First-principles data

- intermetallic Hf<sub>4</sub>Ru<sub>3</sub>Zn in P4/mmm, No. 123, under 6 GPa: DFT (LDA) mean density of states in a window of roughly ±0.2 eV centred on E<sub>F</sub> 0.277 states/eV per atom
- MnFe2Pt2Ni5 in P4/mmm, +0.5% uniaxial strain along [100]: DFT (PBEsol) mean density of states in a window of roughly ±0.2 eV centred on E<sub>F</sub> 1.286 states/eV per atom, near-E<sub>F</sub> spin polarization -25.68 %, maximum local spin moment 3.167 μB, elastic strain energy 0.233 meV atom⁻¹, σ (uniaxial, tension positive) 1.176 GPa
- intermetallic TiNi<sub>4</sub>Al<sub>5</sub> in P4/mmm, No. 123, ε<sub>biax</sub> = -1% in the (001) plane: TPSS mean density of states in a window of roughly ±0.2 eV centred on E<sub>F</sub> 0.499 states/eV per atom, elastic strain energy 1.925 meV atom⁻¹, avg. in-plane stress (+ = tension) -2.107 GPa
- intermetallic ReCr<sub>5</sub> in Cmmm, No. 65: DFT (PBEsol) mean density of states in a window of roughly ±0.2 eV centred on E<sub>F</sub> 0.918 states/eV per atom
- intermetallic Li<sub>7</sub>Ni<sub>2</sub> in P-31m, No. 162, constrained to the Li<sub>7</sub>Au<sub>2</sub> lattice: hybrid DFT (HSE06) mean density of states in a window of roughly ±0.2 eV centred on E<sub>F</sub> 0.378 states/eV per atom
- TaVS2Se2 in R3m: rev-vdW-DF2+SOC mean density of states in a window of roughly ±0.2 eV centred on E<sub>F</sub> 0.653 states/eV per atom, maximum local spin moment 0.738 μB, highest atom-resolved orbital moment m<sub>L</sub> in absolute value 0.005 μB
- CuBa<sub>2</sub>O<sub>2</sub>F<sub>2</sub> in I4/mmm, No. 139: TM mean density of states in a window of roughly ±0.2 eV centred on E<sub>F</sub> 0.107 states/eV per atom
- PdPt<sub>2</sub>AgO<sub>6</sub> (palladium platinum silver oxide) in Cmmm, No. 65, ε<sub>biax</sub> = +0.8% in the (001) plane: DFT (PBEsol) mean density of states in a window of roughly ±0.2 eV centred on E<sub>F</sub> 0.375 states/eV per atom, elastic strain energy 1.439 meV atom⁻¹, avg. in-plane stress (+ = tension) 2.676 GPa
- Cd4Se3Te in P4/mmm: DFT (LDA) mean density of states in a window of roughly ±0.2 eV centred on E<sub>F</sub> 0.314 states/eV per atom
- La<sub>2</sub>OsRhSi<sub>4</sub> (lanthanum osmium rhodium silicide) in Amm2, No. 38: BLYP mean density of states in a window of roughly ±0.2 eV centred on E<sub>F</sub> 0.444 states/eV per atom
- FeNiSe (iron nickel selenide) in P-3m1, No. 164: HSE06+D3(BJ) mean density of states in a window of roughly ±0.2 eV centred on E<sub>F</sub> 0.219 states/eV per atom, near-E<sub>F</sub> spin polarization -77.91 %, maximum local spin moment 3.107 μB
- Mg2Ir2Ga3 in C2/m, +2.4% biaxial strain in the (001) plane: mBEEF mean density of states in a window of roughly ±0.2 eV centred on E<sub>F</sub> 0.387 states/eV per atom
- intermetallic TaRu<sub>7</sub> in Fm-3m, No. 225: MS-B86bl mean density of states in a window of roughly ±0.2 eV centred on E<sub>F</sub> 0.925 states/eV per atom
- intermetallic Ni<sub>2</sub>CuIn<sub>2</sub> in P3m1, No. 156, constrained to the Ni<sub>2</sub>AgIn<sub>2</sub> lattice: DFT (r2SCAN) mean density of states in a window of roughly ±0.2 eV centred on E<sub>F</sub> 0.594 states/eV per atom
- HfTe2 in P63mc: mBEEF mean density of states in a window of roughly ±0.2 eV centred on E<sub>F</sub> 0.210 states/eV per atom
- intermetallic Pd<sub>6</sub>Co in C2/m, No. 12: DFT (PBEsol) mean density of states in a window of roughly ±0.2 eV centred on E<sub>F</sub> 1.361 states/eV per atom, near-E<sub>F</sub> spin polarization -50.83 %, maximum local spin moment 2.189 μB